First-principles data

[rev-vdW-DF2] loss of one H atom from adsorbed CH3CH to the Hf/N-terminated HfN(100) surface, leaving CH2CH* and H*: C-H bond length in the transition state (breaking bond) = 1.66 Å, magnitude of the TS imaginary frequency with the slab atoms held fixed = 690 cm^-1, net Bader charge of the adsorbate at the transition state = -1.09 e, E_ZPE(TS) − E_ZPE(IS) = -0.10 eV
[DFT-r2SCAN] amorphous Ga-Zn oxide (Ga:Zn = 5:1), Ga atom (bonded to 4 O; to 5 O without the defect; 2.18 Å from the defect) at an O vacancy (charge +2; the missing O was bonded to 3 Ga; nearest metals Ga at 2.2 Å, Ga at 2.5 Å, Ga at 2.6 Å, Ga at 3.1 Å and Zn at 3.1 Å) (remark: such values missed their lab check; a learned potential made the glass): gallium-71 quadrupolar coupling C_Q = -29.6 MHz, EFG asymmetry parameter η = 0.70
[DFT-r2SCAN] amorphous InGaZnO_x (In/Ga/Zn molar ratio 2/1/3), Zn atom (bonded to 4 O; 3.25 Å from the defect) at interstitial H (charge -1; as a hydroxyl; nearest metals Zn at 2.4 Å, Ga at 2.4 Å, Zn at 2.4 Å, Zn at 2.7 Å and Ga at 3.1 Å) (remark: not checked against measurements; a learned potential made the glass; it may ionize in a larger cell; metals trap two of the electrons, and in HSE06 such forms are almost never as stable as charge +1; without the cell's charged background, about 0.2 eV higher per unit of positive charge; with the core hole its sign may differ): Zn 1s binding energy shift without final-state effects, relative to the Zn average in the defect-free film = 0.48 eV, ΔEB(Zn 1s, initial state) with respect to the same site in the defect-free cell = 0.29 eV
[transition-state theory on RPBE//r2SCAN+rVV10] β-Si3N4(0001) (NH2: 6.0/nm², NH: 6.0/nm²), reaction B-N-H* + AlMe3 → B-N-AlMe2* + CH4 (next cycle's ligand exchange; following N-H* + BCl3 → N-BCl2* + HCl and then N-BCl2* + NH3 → N-BCl(NH2)* + HCl and then N-BCl(NH2)* + NH3 → N-B(NH2)2* + HCl; the grafted B is bonded to one NH of the surface), periodic cell with a 1.50 nm² cross section (remark: r2SCAN+rVV10 missed its lab check on barriers): log10 of the reaction rate per free site (s⁻¹) from the gas phase at 1 Torr and 200 °C = -8.4, log10 of the reaction rate per free site (s⁻¹) from the gas phase at 1 Torr and 300 °C = -7.1, log10 of the reaction rate per free site (s⁻¹) from the gas phase at 1 Torr and 400 °C = -6.2, decadic logarithm of the unimolecular rate constant (s⁻¹) for reaction of the adsorbed complex at 100 °C = -2.3, decadic logarithm of the unimolecular rate constant (s⁻¹) for reaction of the adsorbed complex at 200 °C = 1.0, decadic logarithm of the unimolecular rate constant (s⁻¹) for reaction of the adsorbed complex at 300 °C = 3.1
[PBEsol (partly with r2SCAN force constants) + T-matrix] diamond-cubic Ge (Fd-3m), V on Ge's site, charge -1, 2 unpaired electrons (remark: not checked against measurements; leaves out scattering by the defect's spin or reorientation; from a small supercell, whose images affect the defect strongly; the host's gap nearly or wholly closes in this functional): first (lowest) phonon-scattering resonance frequency, from phase shifts, whether sharp or broad = 1.9 THz
[CCSD(T)//ωB97X-D3(BJ)] gas-phase dissociation AlCl2(StBu) → AlCl2 + StBu (remark: not checked against measurements): bond dissociation energy (BDE) at 0 K = 3.88 eV
[BEEF-vdW on rev-vdW-DF2 geometries] 4H-SiC(0001), with one OH on each top Si atom, ordered monolayer of the aminosilane C10H17NSi (O-H* + R-SiMe2(NMe2) → O-SiMe2R* + HNMe2, R = phenyl), packing density 2.04 molecules/nm², 1 per supercell (remark: not checked against measurements; on the hexagonally stacked one of this polytype's two terraces; the reference surface relaxed to a lower form): energy change per molecule on reaction of the gas with the uncoated surface (negative if energy is released) = -0.25 eV
[harmonic transition-state theory on rev-vdW-DF2] Si(CH3)3(OH)* fragmentation step giving Si(CH3)2(OH)* + CH3* on an W(110) slab (remark: this method missed its lab check on barriers): log10 of the forward rate constant in s⁻¹ at 200 °C = 3.4, log10 of the forward rate constant in s⁻¹ at 300 °C = 4.8, log10 of the forward rate constant in s⁻¹ at 400 °C = 5.9, log10 kb (s⁻¹ per site, unit coverages) at 300 °C = -3.1, log10 of the reactive sticking coefficient at 300 °C = -3.2
[DD-r2SCAN] wurtzite AlN (P63mc), Au on Al's site, net spin 3 μB at charge +1 and 2 μB at charge 0 (remark: such values missed their lab check): photoluminescence linewidth at 0 K for recombination of a conduction-band electron with the defect in charge state +1 = 0.40 eV, PL FWHM (0 K, hole capture, initial charge 0) = 0.42 eV
[DFT-r2SCAN] single SnTe sheet adopting the SnS crystal structure, zigzag strain: +2%, armchair axis: fixed, ions relaxed, initial structure: polar (remark: not checked against measurements): 2D stress in the armchair direction (tensile positive) = 0.29 N/m, 2D normal stress along the zigzag axis (tension positive, compression negative) = 0.76 N/m
[DD-PBE0 on r2SCAN geometries] an extra Ga atom in amorphous HfO2, charge +3, Fermi level at mid-gap, mean over cells' lowest sites (remark: not checked against measurements; a learned potential made the glass): E_sol (ref. free Ga atom) = -3.45 eV
[transition-state theory with Eckart tunneling on ωB97M-V//ωB97X-D3(BJ)] gas-phase protolysis Ru(CH3)Cp(CO)2 + CH3CH2OH → Ru(CH3CH2O)Cp(CO)2 + CH4 (remark: this method missed its lab check on rates; another path may be far faster): log₁₀ reaction probability per collision (100 °C, high-pressure limit) = -34.3, log₁₀ reaction probability per collision (200 °C, high-pressure limit) = -28.3, log₁₀ reaction probability per collision (300 °C, high-pressure limit) = -24.3, log₁₀ reaction probability per collision (400 °C, high-pressure limit) = -21.5
[r2SCAN+rVV10] a-SiO2 (4.1 OH/nm²), Si atom (in CH4Si; bonded to H and C, and to 2 O of the surface) of the adsorbed product of the step O-H* + O-SiH2Me* → (O)2SiHMe* + H2 (earlier: SiH3Me binds at O-H and loses H as H2), at a coverage of 0.69/nm² (remark: one small patch, and a learned potential made the glass; the surface is metastable, as it has a lower form; the product may have lower forms): bond distance R(Si–H) = 1.48 Å, bond distance R(Si–C) = 1.84 Å, min. Si-O bond length (to surface) = 1.64 Å, d_max(Si–O) to the surface = 1.66 Å, z coordinate relative to the highest non-hydrogen atom of the slab without adsorbate = 0.2 Å
[HSE06 on r2SCAN geometries] amorphous InGaZnO_x (In/Ga/Zn molar ratio 2/3/1), Ga atom (bonded to 4 O at 1.83 to 1.85 Å), defect-free, melt-quenched sample 6 (remark: such values missed their lab check; a learned potential made the glass): gallium-71 quadrupolar coupling C_Q = -8.9 MHz
[DFT-PBEsol] wurtzite ZnO with Cd on 25% of the cation sites, (0001) film at 0% biaxial strain, one quasi-random Zn36Cd12O48 cell, uniform polarization reversal through the layered hexagonal structure (remark: not checked against measurements): barrier height for polarization switching = 225.9 meV per formula unit, energy of the switched state referenced to the as-built state, dopants staying on the same sites = 0.7 meV per formula unit, c-axis spontaneous polarization, half the polarization change on switching = 79.6 μC/cm2
[HSE06-D3(BJ)//r2SCAN+rVV10] α-AlF3(01-12) at its fivefold-coordinated site, ligand transfer F* + GeCl4 → Cl* + GeFCl3, which hands Cl to a top Al atom (originally bonded to 5 F), lateral cell area of 1.92 nm² (remark: not checked against measurements; the ligand ends on another atom): reaction energy from the most strongly bound state found to the separated products = 1.38 eV